First-principles data

[r²SCAN+rVV10] Hf0.75Zr0.25O2 (polar orthorhombic Pca2₁) doped with La on 6.25% of the cation sublattice and charge-balanced by vacancies on 1.56% of O sites, unstressed, one Hf23Zr7La2O63 special quasi-random structure, single-domain, long axis labelled 1, positive 3 along the polarization relative to the fluorite parent phase (remark: not checked against measurements): piezoelectric constant d33 = -2.5 pm/V, piezoelectric constant d31 = -2.6 pm/V, piezoelectric constant d32 = -2.5 pm/V, piezoelectric constant d15 = -3.3 pm/V, piezoelectric constant d24 = 6.9 pm/V, piezoelectric constant d33,f of a clamped film (along c) = -4.09 pm/V
[hybrid DFT (HSE06)] wurtzite GaN with Zn on 33.3% of the cation sites and Ta on 16.7% of the cation sites, stress-free, one quasi-random Ga24Zn16Ta8N48 cell, single domain (remark: the same calculation in r2SCAN+rVV10 missed its lab check): piezoelectric constant d33 = 7.1 pm/V, piezoelectric constant d31 = -2.6 pm/V, piezoelectric constant d15 = -2.0 pm/V, piezoelectric constant d33,f of a clamped film (along c) = 4.94 pm/V